Computed values

| formula | space group | theory | arithmetic mean of the Voigt and Reuss shear moduli [GPa] | Hill-averaged Young's modulus [GPa] | stiffness matrix element C11 [GPa] | stiffness matrix element C12 [GPa] | stiffness matrix element C13 [GPa] |
|---|---|---|---|---|---|---|---|
| ordered Sn0.5Si0.5C | R3m | PBE | 114.6 | 276.6 | 324.3 | 79.45 | 57.36 |